Computed values

Q: What does r2SCAN ΔSCF on r2SCAN+rVV10 geometries give for a surface Si atom (bonded to 3 Si, and to Si of the adsorbate; 0.1 Å above the adsorbate-free surface's top heavy atom) beside the adsorbed product of the step Si-H* + SiH(NMe2)3 → Si-SiH(NMe2)2* + HNMe2 on Si(100)-(2×1), with one H on each dimer atom (coverage 0.85 per nm²) (remark: its lab check passed, but had no case like this; the product may have lower forms)?
A: The Si 2p3/2 XPS binding energy referred to the vacuum level of the surface before adsorption and calibrated to a single measured peak is 103.80 eV, the Si 2p3/2 binding energy shift relative to the substrate peak is -0.05 eV, the initial-state contribution to the Si 2p3/2 core-level shift relative to the substrate peak is -0.16 eV and the core-hole screening contribution to the Si 2p3/2 BE shift relative to the substrate signal is 0.11 eV.

Q: What does ωB97X-D3(BJ) give for gaseous Ta((CH3)3CNH)(N(CH3)2)3(CH3O)?
A: The molecular dipole moment is 1.29 D.

Q: What does harmonic transition-state theory on optB88-vdW//rev-vdW-DF2 give for Al(iPr-amd)(CH<sub>3</sub>)* dissociation on Al/Ni-terminated NiAl(110) (forming Al(CH<sub>3</sub>)* + iPr-amd*) (iPr-amd: N,N'-diisopropylacetamidinate) (remark: the same calculation in rev-vdW-DF2 missed its lab check on barriers; DFT didn't follow the whole path)?
A: The log10 of the forward rate constant in s⁻¹ at 200 °C is 4.2, the log10 of the forward rate constant in s⁻¹ at 300 °C is 5.8, the log10 of the forward rate constant in s⁻¹ at 400 °C is 6.9 and the log10 k<sub>b</sub> (s⁻¹ per site, unit coverages) at 300 °C is 8.7.

Task: estimate the ωB97M-V//PBE0-D3(BJ) result for the gas-phase reaction SiCl3N(C(CH3)(NCH(CH3)2))(CH(CH3)2) → SiCl3N(C(CH3)(NCH(CH3)2))(CHCH3) + CH3 (remark: not checked against measurements).
Answer: ΔH<sub>rxn</sub> at 298 K 323.8 kJ/mol

Q: What does r2SCAN meta-GGA give for an O atom (bonded to 3 In and 1 Ga at 2.07 to 2.20 Å) in amorphous InGaZnO_x (In/Ga/Zn molar ratio 4/1/1) (quenched sample no. 2, free of defects) (remark: such values missed their lab check; a learned potential made the glass)?
A: The ¹⁷O quadrupolar coupling constant C_Q is 2.15 MHz and the quadrupolar asymmetry parameter η<sub>Q</sub> is 0.48.

Task: estimate the r2SCAN + T-matrix and Boltzmann transport result for Al on B's site in BN (F-43m) (neutral, 1e20 defects/cm³) (remark: this method missed its lab check).
Answer: mean phonon-defect scattering rate at 3 THz (force-constant perturbation only) 0.052 ns⁻¹, mean phonon-defect scattering rate at 4 THz (force-constant perturbation only) 0.17 ns⁻¹, mean phonon-defect scattering rate at 6 THz (force-constant perturbation only) 1.0 ns⁻¹, mean phonon-defect scattering rate at 8 THz (force-constant perturbation only) 4.1 ns⁻¹, mean phonon-defect scattering rate at 12 THz (force-constant perturbation only) 47 ns⁻¹ and mean phonon-defect scattering rate at 16 THz (force-constant perturbation only) 99 ns⁻¹

Task: estimate the transition-state theory on ωB97M-V//r2SCAN+rVV10 result for the reaction Hhfac → hfac* + H* (by O-H scission, opening one of the surface's Si-O bonds; Hhfac = hexafluoroacetylacetone (enol)) on methylated amorphous SiO2 (a model of SiOCH), with 2.8 Si-CH3 and 1.4 OH per nm² (1.45 nm² cell, gas at 10 Pa) (remark: r2SCAN+rVV10 missed its lab check on sticking probabilities; one patch of a glass that a learned potential made; the product can fall back, so it assumes a further step that takes 1 s; the slab may have a lower form; with estimated vibrations).
Answer: log10 of the net rate per site in s⁻¹ at 150 °C, for this reaction in the absence of competing ones -16.3, log10 of the net rate per site in s⁻¹ at 250 °C, for this reaction in the absence of competing ones -16.0, log10 of the net rate per site in s⁻¹ at 350 °C, for this reaction in the absence of competing ones -15.8 and log10 of the net rate per site in s⁻¹ at 450 °C, for this reaction in the absence of competing ones -15.6

Task: estimate the DFT (PBEsol) result for TiO<sub>2</sub> in the rutile structure with Ga on 2 of the Ti sites and 1 O site left vacant in 8 formula units (most stable structure found, P1 symmetry, monodomain (110) film epitaxially constrained to IrO<sub>2</sub>, axes referred to ideal rutile with a ≤ b, evaluated at fixed strain and 0 K) (remark: the same calculation in r2SCAN+rVV10 missed its lab check; for one orientation of the dopants; the cell is polar, so this may be a frozen ferroelectric's response; r2SCAN+rVV10 missed a lab check of how strain shifts anatase's soft mode; undoped rutile TiO2 comes out much too soft).
Answer: induced out-of-plane polarisation at a field of 1 MV/cm, in the softer sense 9.37 μC/cm2 and volumetric energy storage density (ESD) at 1 MV/cm across the film thickness in the softer bias polarity 5.28 J/cm³

Task: estimate the scalar-relativistic Hartree-Fock result for an isolated pair of neutral Na and Rb atoms (lowest electronic state found, classical scattering by the repulsive part of the potential, by centre-of-mass energy) (remark: not checked against measurements).
Answer: transport cross-section σ<sub>tr</sub> at E = 100 eV 3.48 Å², transport cross-section σ<sub>tr</sub> at E = 300 eV 1.89 Å², transport cross-section σ<sub>tr</sub> at E = 1000 eV 0.928 Å² and transport cross-section σ<sub>tr</sub> at E = 3000 eV 0.417 Å²

Task: estimate the PBE0-D3(BJ)/SMD//B3LYP-D4 result for the aqueous GeH(GeH<sub>3</sub>)<sub>2</sub>-H + OH⁻ reaction (Ge–H scission in a cluster model of Ge) (2 additional explicit H₂O, etchant at 1 mol L⁻¹, associative reaction path) (remark: this method missed its lab check; no saddle was found, so a constrained structure stands in for it).
Answer: Gibbs energy of the Ge–H cleavage transition state (TS2) at 25 °C measured from the reactants at infinite separation 113.7 kJ/mol

Task: estimate the RPBE + transition-state theory with r2SCAN vibrations result for the Sc vacancy on Al/Sc-terminated L12 Al3Sc(100) (ideal cut, lowest-energy termination) (remark: the same calculation in r2SCAN missed its lab check on pure metals' adatoms).
Answer: common logarithm of the diffusion coefficient of the individual defect in cm²/s at 300 °C -18.8, lg(δD) for surface mass transport, δD in cm³/s, T = 100 °C, stoichiometric crystal -42.9, lg(δD) for surface mass transport, δD in cm³/s, T = 300 °C, stoichiometric crystal -30.4 and lg(δD) for surface mass transport, δD in cm³/s, T = 400 °C, stoichiometric crystal -27.0

Task: estimate the r2SCAN meta-GGA result for Rh (#225) (compression ∥ [111], all other σ<sub>ij</sub> = 0) (remark: run without spin, though a magnetic state lies lower at the highest stress; past the first instability in r2SCAN).
Answer: minimum Rh–Rh distance at maximum stress among atoms that are neighbors in the unstrained crystal 2.5 Å and maximum Rh-Rh distance at maximum stress among pairs that are neighbors at zero strain 2.88 Å